When CoNiCu<sub>4</sub> (P2/m, #10) is calculated with HSE (remark: doubtful), the mixing energy relative to NiCu<sub>2</sub> and CoCu<sub>2</sub> in the P-3m1 structure is -66.29 meV per atom.